Simulation summary

| formula | case | functional | result |
|---|---|---|---|
| the intermediate in the aqueous cleavage of the Si-O bond of Si(OH)3-OSi(OH)3 (a cluster model of SiO2) by F⁻ | 1 further explicit water, etchant at 1 mol/L, associative path; at this point: adduct | ωB97M-V/SMD//B3LYP-D4 | Si-O Wiberg bond order (bond to the leaving group) 0.55; intrinsic atomic orbital charge on the central Si 1.91 e; intrinsic atomic orbital charge on the leaving O -1.05 e; Si-F Wiberg bond order (new bond) 0.47 |
| first activated complex in the rupture of the Si-O bond of the SiO2 model cluster Si(OSiH3)2(OCH3)-OSiH3 by H2O in aqueous medium | 3 further explicit waters, in pure water, associative path; at this point: Si-O forms | ωB97M-V/SMD//B3LYP-D4 | Si-O Wiberg bond order (bond to the leaving group) 0.72; intrinsic atomic orbital charge on the central Si 1.88 e; intrinsic atomic orbital charge on the leaving O -1.01 e; Si-O Wiberg bond order (forming bond) 0.24 |
| aqueous Si(OH)-O at a corner of the cage Si4O6, whose other corners bear H | before any attack on the bond shown by the dash | ωB97M-V/SMD//B3LYP-D4 | Si-O Wiberg bond order (bond to the leaving group) 0.69; intrinsic atomic orbital charge on the central Si 1.95 e; intrinsic atomic orbital charge on the leaving O -1.02 e; HOMO energy -12.014 eV; LUMO energy (may be a diffuse state) 0.717 eV |
| the first transition state in the aqueous cleavage of the Si-O bond of Si(OSi(OH)3)(OH)2-OSi(OH)3 (a cluster model of SiO2) by water | 3 further explicit waters, in pure water, associative path; at this point: Si-O forms and 2 H transfers | ωB97M-V/SMD//B3LYP-D4 | Si-O Wiberg bond order (bond to the leaving group) 0.61; intrinsic atomic orbital charge on the central Si 1.87 e; intrinsic atomic orbital charge on the leaving O -1.02 e; Si-O Wiberg bond order (forming bond) 0.50 |
| second intermediate in the aqueous cleavage of the Si-O bond of Si(OSiH3)(OH)2-OSiH3 (a cluster model of SiO2) by water (helped by H2PO4⁻) | 3 further explicit waters, etchant at 1 mol/L, associative path; at this point: adduct | ωB97M-V/SMD//B3LYP-D4 | Si-O Wiberg bond order (bond to the leaving group) 0.53; intrinsic atomic orbital charge on the central Si 1.86 e; intrinsic atomic orbital charge on the leaving O -1.01 e |
| first intermediate in the aqueous cleavage of the Si-O bond of SiF3-OPO(OH)2 (a cluster model of phosphosilicate glass) by water | 3 further explicit waters, in pure water, associative path; at this point: adduct | ωB97M-V/SMD//B3LYP-D4 | Si-O Wiberg bond order (bond to the leaving group) 0.65; intrinsic atomic orbital charge on the central Si 2.05 e; intrinsic atomic orbital charge on the leaving O -0.98 e |
| second transition state in the aqueous cleavage of the Si-O bond of Si(OSi(OH)3)(OH)2-OSi(OH)3 (a cluster model of SiO2) by water | 3 further explicit waters, in pure water, associative path; at this point: H transfer | ωB97M-V/SMD//B3LYP-D4 | Si-O Wiberg bond order (bond to the leaving group) 0.40; intrinsic atomic orbital charge on the central Si 1.88 e; intrinsic atomic orbital charge on the leaving O -0.92 e |
| the fourth transition state in the aqueous cleavage of the Si-O bond of SiF3-OSi(NH2)3 (a cluster model of silicon oxynitride) by HF | 3 further explicit waters, etchant at 1 mol/L, associative path; at this point: H transfer | ωB97M-V/SMD//B3LYP-D4 | Si-O Wiberg bond order (bond to the leaving group) 0.40; intrinsic atomic orbital charge on the central Si 1.96 e; intrinsic atomic orbital charge on the leaving O -0.93 e |
| first intermediate in the aqueous cleavage of the Si-O bond of Si(OSiH3)(OH)2-OSiH3 (a cluster model of SiO2) by water (helped by F⁻) | 3 further explicit waters, etchant at 1 mol/L, associative path; at this point: adduct | ωB97M-V/SMD//B3LYP-D4 | Si-O Wiberg bond order (bond to the leaving group) 0.68; intrinsic atomic orbital charge on the central Si 1.87 e; intrinsic atomic orbital charge on the leaving O -1.02 e |
| the fourth transition state in the aqueous cleavage of the Si-O bond of SiF3-OSiH3 (a cluster model of SiO2) by OH⁻ | 3 further explicit waters, etchant at 1 mol/L, associative path; at this point: Si-O breaks | ωB97M-V/SMD//B3LYP-D4 | Si-O Wiberg bond order (bond to the leaving group) 0.18; intrinsic atomic orbital charge on the central Si 1.96 e; intrinsic atomic orbital charge on the leaving O -0.87 e |
| second transition state in the aqueous cleavage of the Si-O bond of SiF3-OSi(CH3)3 (a cluster model of a silylated oxide or low-k film) by HF | 3 further explicit waters, etchant at 1 mol/L, associative path; at this point: Si-O forms and 2 H transfers | ωB97M-V/SMD//B3LYP-D4 | Si-O Wiberg bond order (bond to the leaving group) 0.62; intrinsic atomic orbital charge on the central Si 2.03 e; intrinsic atomic orbital charge on the leaving O -0.96 e; Si-O Wiberg bond order (forming bond) 0.07 |
| second intermediate in the aqueous cleavage of the Si-O bond of Si(OH)3-OB(OH)3⁻ (a cluster model of borosilicate glass) by HF with H3O⁺ | 3 further explicit waters, etchant at 1 mol/L, its parts already together, associative path; at this point: adduct | ωB97M-V/SMD//B3LYP-D4 | Si-O Wiberg bond order (bond to the leaving group) 0.73; intrinsic atomic orbital charge on the central Si 1.92 e; intrinsic atomic orbital charge on the leaving O -0.90 e; Si-F Wiberg bond order (new bond) 0.49 |